Calculated properties

- amorphous Si3N4 with 4.3×10¹⁴ cm⁻² NH2 and 4.3×10¹⁴ cm⁻² NH, reaction [C2H3O2]* + Mo(CO)6 → [C2H3O2]Mo(CO)5* + CO at a full inhibitor layer of acetic acid (bound by AcOH + NH2* → C2H3O2* + NH3; 4.3 per nm²), less one molecule per cell,, cell footprint 1.16 nm²: r2SCAN+rVV10 (remark: one patch of a glass that a learned potential made; the slab has a lower form) Mo–O distance of the forming or breaking bond in the activated complex 2.67 Å, Mo–C distance of the forming or breaking bond in the activated complex 2.77 Å
- the reaction Ir(EtCp)(chd)* → Ir(cyclo[C(CHCH3)CHCHCHCH])(chd)* + H* on Ir(111) precovered with 7.4 O per nm², 1.61 nm² cell, chd: 1,3-cyclohexadiene: rev-vdW-DF2 (remark: this method missed its lab check on clean surfaces' barriers; the barrier may be too high, as the path starts above the reactants' lowest state; any barrier to entering the layer is left out) saddle-point energy with respect to the gaseous reactant -0.19 eV
- Au_6/Gr, most favorable stacked or standing-up configuration: r2SCAN+rVV10 closest Au···Au contact within the cluster 2.59 Å, minimum distance to surface C atoms 2.80 Å, overall charge state of the cluster from Bader charge analysis -0.05 e, cluster-projected net spin moment, Hirshfeld scheme 0.0 μ_B, adhesion energy of the cluster to the support, without cluster relaxation energy (positive = attractive) 0.98 eV
- single Ag atom on suspended monolayer h-BN with a B monovacancy, 2% biaxial tension applied, where the adatom comes to rest: r2SCAN+rVV10 (remark: this method missed its lab check) magnitude of z relative to the sheet midplane 1.35 Å
- clean platinum (111) surface, reaction [C4H9S]* + MoO2Cl2 → Cl* + [C4H9S]MoO2Cl at a full inhibitor layer of butanethiol (bound by BuSH → C4H9S* + ½ H2; 5.4 per nm²), cell footprint 1.67 nm²: optB88-vdW//r2SCAN+rVV10 (remark: not checked against measurements; from a constrained structure, not a true saddle; the top may be a constrained point on the way into the layer) transition-state energy relative to the separated reactants 1.32 eV
- CaGe (Cmcm), r2SCAN structure, axes c < a < b: r²SCAN average Fermi velocity 5.39 ×10⁵ m/s
- wurtzite AlN with Ga on 8.33% of the cation sites and Y on 8.33% of the cation sites, stress-free, one quasi-random Al40Ga4Y4N48 cell, single domain: r2SCAN+rVV10 electronic (clamped-ion) part of the piezoelectric coefficient e33 -0.51 C/m2, ion-relaxation contribution to e33 2.07 C/m2, clamped-ion component C33 of the elastic tensor 437 GPa
- B interstitial at the Σ5 (210)[001] symmetric tilt grain boundary in CsCl-type RuAl, solute concentration at the boundary of 1 atom/1.19 nm²: r²SCAN (remark: not checked against measurements) E_seg,min (bulk interstitial reference in RuAl, negative = bound) -1.20 eV